Calculated properties

| formula | symmetry | method | result |
|---|---|---|---|
| YCr2Si2C | P4/mmm | r²SCAN | states at the Fermi level per eV per atom of its element (Y 4d) 0.54; states at the Fermi level per eV per atom of its element (Cr 3d) 0.72; states at the Fermi level per eV per atom of its element (Si 3p) 0.14; states at the Fermi level per eV per atom of its element (C 2p) 0.15 |
| Y₂CuZn₂ | Immm, #71 | r²SCAN | states at the Fermi level per eV per atom of its element (Y 4d) 1.31; states at the Fermi level per eV per atom of its element (Cu 3d) 0.11; states at the Fermi level per eV per atom of its element (Zn 3d) 0.012 |
| PdIn₆Ge₂ | P-62m, #189 | r²SCAN | states at the Fermi level per eV per atom of its element (Pd 4d) 0.19; states at the Fermi level per eV per atom of its element (In 5s) 0.17; states at the Fermi level per eV per atom of its element (In 5p) 0.23; states at the Fermi level per eV per atom of its element (Ge 4s) 0.095; states at the Fermi level per eV per atom of its element (Ge 4p) 0.43 |
| MgRuSn2 | Cmcm | r²SCAN | states at the Fermi level per eV per atom of its element (Ru 4d) 0.45; states at the Fermi level per eV per atom of its element (Sn 5s) 0.028; states at the Fermi level per eV per atom of its element (Sn 5p) 0.16 |
| BaAgAl₂ | R-3m, #166 | r²SCAN | states at the Fermi level per eV per atom of its element (Ba 5d) 0.66; states at the Fermi level per eV per atom of its element (Ag 4d) 0.049; states at the Fermi level per eV per atom of its element (Al 3p) 0.38 |
| SrPd₂AsP | I4/mmm, #139 | r²SCAN | states at the Fermi level per eV per atom of its element (Sr 4d) 0.22; states at the Fermi level per eV per atom of its element (Pd 4d) 0.28; states at the Fermi level per eV per atom of its element (As 4s) 0.021; states at the Fermi level per eV per atom of its element (As 4p) 0.41; states at the Fermi level per eV per atom of its element (P 3p) 0.43 |
| PtAu3 | C2/m | r²SCAN | states at the Fermi level per eV per atom of its element (Pt 5d) 0.51; states at the Fermi level per eV per atom of its element (Au 5d) 0.12 |
| Y₃Pt₂Al₃ | Pnma, #62 | r²SCAN | states at the Fermi level per eV per atom of its element (Y 4d) 0.97; states at the Fermi level per eV per atom of its element (Pt 5d) 0.21; states at the Fermi level per eV per atom of its element (Al 3p) 0.65 |
| Pd₄Pt₇Cu | P-3m1, #164 | r²SCAN | states at the Fermi level per eV per atom of its element (Pd 4d) 1.76; states at the Fermi level per eV per atom of its element (Pt 5d) 1.53; states at the Fermi level per eV per atom of its element (Cu 3d) 0.44 |
| Ce₂Mn₂C₃ | C2/m, #12 | r²SCAN | states at the Fermi level per eV per atom of its element (Ce 5d) 0.23; states at the Fermi level per eV per atom of its element (Ce 4f) 1.00; states at the Fermi level per eV per atom of its element (Mn 3d) 0.37; states at the Fermi level per eV per atom of its element (C 2p) 0.061 |
| Nb2GeB | P63/mmc | r²SCAN | states at the Fermi level per eV per atom of its element (Nb 4d) 0.77; states at the Fermi level per eV per atom of its element (Ge 4s) 0.008; states at the Fermi level per eV per atom of its element (Ge 4p) 0.28; states at the Fermi level per eV per atom of its element (B 2p) 0.067 |
| HfNbC₂ | R-3m, #166 | r²SCAN | states at the Fermi level per eV per atom of its element (Hf 5d) 0.23; states at the Fermi level per eV per atom of its element (Nb 4d) 0.62; states at the Fermi level per eV per atom of its element (C 2p) 0.17 |